| Formula | Space group | Case | Theory | Remark | Result |
|---|---|---|---|---|---|
| Ge2SnClF7 | Cm | - | HSEsol | - | theoretical band gap 4.39 eV |
| HgCd2Te3 | Cc | - | hybrid DFT (HSE06) | - | mean distance from Hg to its 4 nearest neighbours 2.843 Å |
| L12 AgPt3 | - | (311) surface plane, film thickness 7.1 Å | DFT (r2SCAN) | - | mean distance to the nearest neighbour 2.677 Å; distance between the film's outermost nuclei 6.066 Å; shortest distance between two atoms 2.609 Å |
| Ga3Ni2Ca3 | C2/m | (010) surface plane, film thickness 8.2 Å | HSEsol | - | theoretical band gap 0.00 eV |
| SbTeBr | P3m1 | two-dimensional crystal, 1 ML | DFT (LDA) | - | mean electron mass 0.15 electron masses |
| Pd2Ta5 | I4/mmm | - | r²SCAN+SOC | - | density of states within about 0.4 eV of the Fermi level 0.832 states/eV per atom |
| MnCuSeTe | Cm | neutral Se antisite on the Te site (Se_Te), relative to the pure elements, supercell of 32 atoms | hybrid DFT (HSE06) | doubtful: it includes the strain energy of another functional's geometry | defect formation energy -0.55 eV |
| RhMgSb | F-43m | (110) surface plane, film thickness 8.7 Å | HISS | - | theoretical band gap 0.00 eV |
| Ru2SrBaO6 | Imm2 | - | DFT (r2SCAN) | - | density of states within about 0.4 eV of the Fermi level 0.299 states/eV per atom; spin polarisation near the Fermi level -69.26 %; largest spin moment on one atom 1.408 μB; energy of mixing from SrRuO3 and BaRuO3 in the Imma structure 11.99 meV/atom |
| HfZnN2 | I-42d | (110) surface plane, film thickness 6.6 Å | MACE-MPA-0 (machine-learned potential) | - | surface energy 1.57 J/m² |
| Ga4Se3S | Pmc21 | - | DFT (LDA) | - | hole mass (harmonic mean over directions) 0.297 m_e |
| hexagonal Sb2Te | P-3m1 | Te-site I (I_Te) (6-fold site), 1 out of 12 | r²SCAN+D3(BJ) | doubtful | substitution energy 0.23 eV |
| Ni8Mn3Sc | P3m1 | Ni-site Cu (Cu_Ni) (site 1 of 4), 1 out of 24 | DFT (r2SCAN) | - | substitution energy 0.34 eV |
| VFrN2 | Fd-3m | vanadium-site Ta (Ta_V), 1 out of 8 | DD-PBE0 | - | theoretical widest gap near the Fermi level 1.050 eV; theoretical gap between filled and empty levels 1.050 eV |
| SiGeN4 | P21/c | - | PET-OMat-S (machine-learned potential) | - | energy of mixing from SiN2 and GeN2 in the Pa-3 structure 24.12 meV/atom |
| ZB InAs | - | In-site Ag (Ag_In), 1 out of 16 | DFT (PBEsol) | doubtful | substitution energy 1.49 eV |